formula	space group	case	functional	remark	result
SnCdCu₂Te₄	I4̄2m	hydrogen at an interstitial site	r2SCAN+rVV10, against HSE06's band edges	-	depth ΔE of the deepest defect level from the closer of Ec and Ev 0.11 eV; donor ionization energy 0.11 eV; acceptor CTL w.r.t. VBM 0.59 eV; E_f(H_i⁺, EF = E_VBM) 1.37 eV
Ba3(BO3)2	R-3c	(0001) surface	DFT (r2SCAN)	-	H₂O adsorption energy at a metal or metalloid cation site -1.01 eV; NH₃ adsorption energy at a metal or metalloid cation site -0.60 eV; ΔΔE_ads(H₂O − NH₃) at a metal/metalloid ion site -0.41 eV
TiAlN₂	P4/mmm	-	DFT (r2SCAN)	-	formation enthalpy -1.5 eV atom⁻¹
NbW5	Cmmm	interstitial N	DFT (r2SCAN)	sensitive to the k-mesh	binding energy Eb of one inserted N atom 0.03 eV
Pd₄Ca₃As₄	Pmmm	-	DFT (r2SCAN)	-	atomic volume 20 Å³/atom
Sc₈C₃OS₄	R3̄m	-	r2SCAN+rVV10	-	surface energy for the energetically favored orientation and termination 1.13 J/m^2; WF of the most easily formed facet in its most stable termination 2.74 eV
ordered AuIn₀.₅Ga₀.₅	P2₁/m	-	DFT (r2SCAN)	-	atomic volume 20 Å³/atom
AlHf₄N₂(130) slab	Cmcm	-	DFT (r2SCAN)	-	WF 3.8 eV